Si2GeO6 (space group C222) by PBE+D3(BJ) (remark: doubtful: it includes the strain energy of another functional's geometry) => ΔE_mix vs. P6222 SiO2 and P6222 GeO2 4.032 meV per atom